Simulation summary

When P213 FeSi(110) on Fd-3m La2Hf2O7(110) is calculated with r2SCAN+rVV10, the work of separation is 1.08 J/m², the shortest distance across is 1.70 Å and the interface dipole is 2.20 eV. We ran r2SCAN+rVV10 on Tl(0001)/Zr-terminated CaZrO3(010) (remark: this method failed a lab check: a work of adhesion's change between two substrates) and found that its work of separation is 0.600 J/m², its work of adhesion (at most twice the metal's surface energy) is 0.596 J/m² and its contact angle is 74.2 degrees. We ran r2SCAN+rVV10 on orthorhombic LaAsTe(001) on monoclinic MgGeO3(110) and found that its work of separation is 0.729 J/m², its shortest distance across is 2.42 Å and its interface dipole is 0.204 eV. When P-3m1 Cs2PtC2(10-10) on F-43m CdS(110) is calculated with r2SCAN+rVV10, the work of separation is 0.333 J/m², the shortest distance across is 3.44 Å and the interface dipole is -2.48 eV. We ran r2SCAN+rVV10 on Pa-3 PdAs2(100) on Pm-3m BaSnO3(100) (remark: this method failed a lab check: work of separation) and found that its work of separation is 1.31 J/m². We ran r2SCAN+rVV10 on P21/m Pt6Si5(001) on Pm-3m Sr3SnO(111) and found that its work of separation is 2.79 J/m², its shortest distance across is 2.75 Å and its contact potential is 2.13 eV. We ran r2SCAN+rVV10 on D88 Ti5Si3(10-10) on α-Al(100), fit 3 and found that its work of separation is 3.47 J/m², its shortest distance across is 2.42 Å and its contact potential is -0.636 eV. We ran r2SCAN+rVV10 on Rh(111)/Al-terminated LiAlO2(101) (remark: this method failed a lab check: a work of adhesion's change between two substrates) and found that its work of separation is 1.66 J/m², its work of adhesion (at most twice the metal's surface energy) is 1.66 J/m² and its contact angle is 112 degrees. When hexagonal BN(0001) on rhombohedral AlF3(0001), fit 2 is calculated with r2SCAN+rVV10, the work of separation is 0.238 J/m², the shortest distance across is 2.78 Å and the interface dipole is -0.0292 eV. When orthorhombic BaCu2S2(001) on trigonal SrMg2Sb2(0001) is calculated with r2SCAN+rVV10, the work of separation is 1.27 J/m², the shortest distance across is 2.46 Å and the interface dipole is 1.05 eV. We ran r2SCAN+rVV10 on I4/mcm SrS2(100) on Fm-3m SnTe(100), fit 2 and found that its work of separation is 0.564 J/m², its shortest distance across is 2.72 Å and its interface dipole is -0.366 eV. We ran r2SCAN+rVV10 on C-type Dy2O3(110) on tetragonal InGaSb2(112) [zincblende (110)] and found that its work of separation is 0.553 J/m², its shortest distance across is 1.88 Å and its interface dipole is -1.33 eV. When cubic MgS(100) on tetragonal In2S3(001) is calculated with r2SCAN+rVV10, the work of separation is 1.00 J/m², the shortest distance across is 2.55 Å and the interface dipole is -0.588 eV. When hexagonal ScAl3C3(0001) on hexagonal GaN(11-20) is calculated with r2SCAN+rVV10, the work of separation is 1.93 J/m², the shortest distance across is 2.09 Å and the interface dipole is -2.01 eV. When Im-3m Ta(100) on P63/mmc InGaO3(10-12) is calculated with r2SCAN+rVV10 (remark: this method failed a lab check: work of separation), the work of separation is 3.48 J/m². We ran r2SCAN+rVV10 on hexagonal AuSn(10-10) on α-B6O(10-11) (remark: this method failed a lab check: work of separation) and found that its work of separation is 2.23 J/m².